PET-OMat-S (machine-learned potential) gives KGdTe2 (space group #166) (+1.6% uniaxial strain along [0001], other dimensions held) a minimum optical phonon frequency ω_min at the Γ point (imaginary modes negative) of 81.47 1/cm. LDA predicts that barium digermanide (BaGe2) (space group #164) has a minimum optical phonon frequency ω_min at the Γ point (imaginary modes negative) of 108.5 1/cm. SCAN predicts that SrRu2GeAs (space group #107) (+2% biaxial strain in the (001) plane) has a D(E) averaged from about 0.2 eV below to about 0.2 eV above EF of 0.476 states/eV per atom. LDA gives RuAuZn2 (space group #123) an average volume per atom of 14 A^3/atom. PBEsol predicts that Cd3MgTe4 (space group P-4m2) has an isotropic shear modulus μ (Hill approximation) of 13.44 GPa, an E_VRH of 36.27 GPa, an elastic modulus C11 of 62.56 GPa, an elastic modulus C12 of 24.19 GPa and an elastic modulus C13 of 34.65 GPa. PBEsol predicts that Cu7In (space group Fm-3m) (on the lattice of Pt7In) has a bulk resistivity at room temperature of 13 uOhm cm. PBEsol predicts that Ba2Ni3 (space group P-3m1) has a D(E) averaged from about 0.4 eV below to about 0.4 eV above EF of 1.099 states/eV per atom. mBEEF gives SnZn3Te4 (space group #215) a theoretical band gap of 0.0 eV. PET-MAD-S 1.6 (machine-learned potential) predicts that TaTiSi2 (space group #38) has a minimum optical phonon frequency ω_min at the Γ point (imaginary modes negative) of 169.8 1/cm. rSCAN predicts that Cu2HgSnSe2Te2 (space group Fmm2) (remark: doubtful: it includes the strain energy of another functional's geometry) has a formation energy of -0.2 eV per atom. HSEsol gives ordered LiTlS0.5TeSe0.5 (space group #5) a conduction-band effective mass of 0.20 m0. LDA gives nine-layer rhombohedral barium ruthenate (remark: doubtful: the average over energy may be far from the value at the Fermi level itself, and can even change the other way) a D(E) averaged from about 0.4 eV below to about 0.4 eV above EF of 0.573 states/eV per atom. r2SCAN+rVV10 gives Zr3S4Te2 (space group #156) a D_calc of 4.762 g/cm3, a mean nearest-neighbor separation of 2.640 Å, a length of lattice vector a of 3.766 Å, a unit cell dimension c of 18.65 Å and an average distance from the Zr site to its 6 nearest neighbors of 2.680 Å. PET-MAD-S 1.6+D3(BJ) (machine-learned potential) predicts that Ca3SeC3 (space group #187) (-1% biaxial strain in the (0001) plane) has an E_strain of 2.040 meV per atom and an avg. in-plane stress (+ = tension) of -1.745 GPa. HSE06+D3(BJ) gives titanium tritelluride (TiTe3) (space group #11) (at 2 GPa) an average volume per atom of 24 A^3/atom. PBEsol predicts that LaPd2 (space group #227) has an average volume per atom of 19 A^3/atom.